At the AM05 level, YAu₂ (I4/mmm) shows a calculated bandgap of 0.0 eV.
According to PBEsol, O3-sodium cobalt oxide (R-3m) (-4.5% uniaxial deformation along [0001]) (remark: doubtful) has a calculated bandgap of 0.8 eV.
At the LDA level, TiO2 (Fd-3m) shows a calculated bandgap of 3.2 eV. Experiment gives TiO2 (anatase, I41/amd) a band gap of 3.2 eV.
According to r²SCAN, Ta₂Nb₄C₃ (Cm) has a calculated bandgap of 0.0 eV.
At the BLYP level, ZrHfO₄ (P2₁/c) (-2.25% uniaxial deformation along [001]) shows a calculated bandgap of 3.8 eV.
At the PBEsol level, SrHfMo₂P₆ (Pma2) ((001) in-plane biaxial strain of +0.5%) shows a calculated bandgap of 0.0 eV.
At the HSE06@PBE level, La₃LuO₄Cl₄ (I4mm) shows a calculated bandgap of 6.6 eV.
According to PBEsol, dipotassium ditelluride (P-62m) (remark: doubtful: the gap is so narrow that the bands may be crossed or inverted) has a calculated bandgap of 0.1 eV.
At the r²SCAN level, Rb₂CsScF₆ (I4/m) ((110) in-plane biaxial strain of -1.2%) shows a calculated bandgap of 6.9 eV.
At the LDA (VWN) level, a two-dimensional (2D) nanosheet of gallium(II) selenide shows a calculated bandgap of 2.0 eV.
At the vdW-DF-cx level, In₃AlP₂Sb₂ (R3m) shows a calculated bandgap of 0.0 eV.
At the PBE level, GeSi5 (P3m1) (on the lattice of SnSi5) shows a calculated bandgap of 0.7 eV.